Calculated properties

compound, symmetry, case, method, surface energy [J/m²]
CaZn2, "Imma, #74", (011) surface, r2SCAN meta-GGA, 0.70
Tl2SeCl6, "Fm-3m, #225", (110) surface, r2SCAN meta-GGA, 0.10
Pr2Rh2Cu, C2/c, (201) surface, r2SCAN meta-GGA, 1.24
Mg13Ir3, R-3c, (21-31) surface, r2SCAN meta-GGA, 1.01
Dy2Sc, "P63/mmc, #194", (10-13) surface, r2SCAN+rVV10, 1.25
KCu3Te2, "C2/m, #12", (201) surface, r2SCAN+rVV10, 0.49
LaPd4Sb2, "P42/mnm, #136", (210) surface, r2SCAN meta-GGA, 1.00
LiMg3Pb2, "Pn-3m, #224", (110) surface, r2SCAN meta-GGA, 0.60
NaFe4Sb12, "Im-3, #204", (110) surface, r2SCAN meta-GGA, 0.75
LaAu3Si2, "C2/m, #12", (201) surface, r2SCAN meta-GGA, 1.01
Mg3SnO, "Pm-3m, #221", (310) surface, r2SCAN meta-GGA, 0.92
AgCu2SbS4, "I-42m, #121", (111) surface, r2SCAN+rVV10, 0.51
Sr3Au11, "Immm, #71", (123) surface, r2SCAN meta-GGA, 0.68
Cu2CdSiSe3S, "Cm, #8", (111) surface, r2SCAN meta-GGA, 0.45
LiYPdGe2, "I-4m2, #119", (110) surface, r2SCAN meta-GGA, 1.25
YCu2, Imma, (121) surface, r2SCAN meta-GGA, 1.23